Computed values

self-trapped holes (a peroxide at charge +2) in amorphous Ga-Zn oxide (Ga:Zn = 5:1), on atoms within a few Å of an O site at the top of the valence band, originally bonded to Ga at 1.86 Å, Zn at 1.96 Å, Zn at 1.97 Å, Ga at 2.14 Å, Fermi level at the conduction band minimum, against the perfect film by DD-PBE0 (remark: a learned potential made the glass; not checked against measurements, and a related check on crystals missed; a single hole may be bound too weakly; one site in one model) -> formation energy at charge +1 3.16 eV
TS2 (SiH$_{2}$(OH)-GeH$_{3}$ + HF, Si–Ge cleavage, SiGe cluster model, aq.), 3 further explicit waters, etchant at 1 mol/L, associative path; at this point: Si-Ge breaks by ωB97M-V/SMD//B3LYP-D4 -> Wiberg bond index (WBI) for the Si-Ge bond to the departing group 0.16, charge of the central Si in Knizia's intrinsic atomic orbital scheme 1.40 e, IAO partial charge of the leaving germanium atom -0.36 e